Simulation summary

PBEsol on HSE06 geometries run on monoclinic zirconium oxide, N_O–Y_Zr center, charge +3, spin 1/2, on the O site with 3 Zr at a mean 2.09 Å, about C1 symmetry, nucleus: Zr with 6 O at 2.07 to 2.20 Å and 1 N at 2.42 Å, 2.42 Å from the atom with the most spin finished: CQ(⁹¹Zr) = -46.4 MHz, spin density integrated over the atom's Voronoi cell = -0.001 electrons
r2SCAN on HSE06 geometries run on HZO (HfZrO4) (space group Pc), Al_Hf–Al_Zr center, polar orthorhombic phase, Hf and Zr in alternate (001) planes, charge -1, spin 1/2, about C1 symmetry, nucleus: Zr with 7 O at 2.01 to 2.40 Å, 2.4 Å from the atom with the most spin (remark: this charge is never the stable one) finished: CQ(⁹¹Zr) = -49.2 MHz, spin density integrated over the atom's Voronoi cell = -0.007 electrons
HSE run on o-hafnium dioxide (space group Pca2_1), Zr_Hf–O_i center, charge +1, spin 1/2, about C1 symmetry, nucleus: Zr with 8 O at 2.05 to 2.30 Å, part of the defect, 2.2 Å from the atom with the most spin (remark: this charge is never the stable one; the electron may be partly the host's own) finished: CQ(⁹¹Zr) = 36.8 MHz, asymmetry parameter η = 0.51, spin density integrated over the atom's Voronoi cell = -0.009 electrons, atomic s spin population ρs (PAW sphere) = -0.001 electrons, local p-channel spin population (PAW-sphere projection) = -0.001 electrons, integrated d spin density inside the atomic PAW sphere = -0.006 electrons
r2SCAN on HSE06 geometries run on hexagonal lanthanum(III) oxide (space group P-3m1), Zr_La–H_i center, charge +1, spin 1/2, about C1 symmetry, nucleus: Zr with 5 O at 2.05 to 2.22 Å and 1 H at 2.42 Å, part of the defect, 2.42 Å from the atom with the most spin (remark: not checked against measurements; this charge is never the stable one) finished: CQ(⁹¹Zr) = -47.7 MHz